Calculated properties

r2SCAN (our DFT code, on VASP's structure, k points: 4) predicts that the selenium dopant replacing germanium at site 3 of atomic plane 4 (coordinated by 1 Ge and 3 Si) at the interface between Si$_{0.5}$Ge$_{0.5}$ and amorphous Ti$_{0.33}$(Si,Ge)0.67, sample 4 has a dopant segregation energy referenced to the bulk of -0.45 eV and an electron injection barrier shift of -0.313 eV.
HSE06+SOC gives P_Si at the a-Ti$_{0.50}$Si$_{0.50}$/Si contact (plane 5, site 1, 4 Si neighbours, sample 11) a dopant segregation energy referenced to the bulk of -0.29 eV and an electron injection barrier shift of -0.685 eV.
r2SCAN (our DFT code, on VASP's structure, force limit: 0.01) predicts that As in a void of the film (site 1, with 1 Ti, 3 Ge and 4 Si as neighbours) at a contact of amorphous Ti0.50(Si,Ge)0.50 on Si0.5Ge0.5, sample 14 has a dopant segregation energy referenced to the bulk of 1.74 eV and an electron injection barrier shift of 0.002 eV.
HSE06+SOC gives Sb_Si at the a-Ti$_{0.50}$Si$_{0.50}$/Si contact (plane 3, site 1, 4 Si neighbours, sample 14) (remark: the film changed) a dopant segregation energy referenced to the bulk of -0.76 eV and an electron injection barrier shift of 0.068 eV.
HSE06+SOC predicts that Ga for Si in plane 2 (site 2, with 4 Si as neighbours) at a contact of amorphous Ti0.33Si0.67 on Si, sample 4 has a dopant segregation energy referenced to the bulk of -0.69 eV and an electron injection barrier shift of 0.474 eV.
HSE06 (VASP, unrelaxed, k points: 2) predicts that the a-Ti$_{0.50}$Si$_{0.50}$/Si contact with Si-site As in the film (wide sample #5, site #11, neighbors 4 × Ti, 3 × Si) has a dopant segregation energy referenced to the bulk of -0.44 eV and an electron injection barrier shift of -0.01 eV.
r2SCAN (VASP, relaxed) gives the Sb-on-Si substitution with 3 Ti, 2 Ge and 1 Si neighbours at the a-Ti$_{0.62}$(Si,Ge)0.38-on-Si$_{0.5}$Ge$_{0.5}$ contact (layer 1, site 1, sample 3) a dopant segregation energy referenced to the bulk of -1.38 eV, an electron injection barrier shift of 0.033 eV and an excess volume introduced by the dopant of 6.94 Å3.
r2SCAN (our DFT code, on VASP's structure, k points: 4) gives B for Si in plane 2 (site 1, with 4 Si as neighbours) at a contact of amorphous Ti0.50Si0.50 on Si, sample 14 a dopant segregation energy referenced to the bulk of -0.61 eV and an electron injection barrier shift of 0.144 eV.
r2SCAN (VASP, relaxed, k points: 4, spin orbit: False) gives S in a void of the film (site 3, with 1 Hf and 5 Si as neighbours) at a contact of amorphous Hf0.50Si0.50 on Si, sample 4 a dopant segregation energy referenced to the bulk of -3.03 eV, an electron injection barrier shift of -0.095 eV and an excess volume introduced by the dopant of 11.2 Å3.
HSE06+SOC gives Ga_Si at the a-Ni$_{0.50}$Si$_{0.50}$/Si contact (plane 2, site 2, 4 Si neighbours, sample 3) a dopant segregation energy referenced to the bulk of -0.39 eV and an electron injection barrier shift of 0.215 eV.
HSE06+SOC gives Sn for Si in plane 1 (site 1, with 2 Ti and 5 Si as neighbours) at a contact of amorphous Ti0.62Si0.38 on Si, sample 2 a dopant segregation energy referenced to the bulk of 0.2 eV and an electron injection barrier shift of -0.027 eV.
r2SCAN (our DFT code, unrelaxed, k points: 4, spin orbit: False) predicts that In for Si in plane 1 (site 1, with 3 Ti and 3 Si as neighbours) at a contact of amorphous Ti0.50Si0.50 on Si, sample 11 has a dopant segregation energy referenced to the bulk of -1.25 eV and an electron injection barrier shift of 0.036 eV.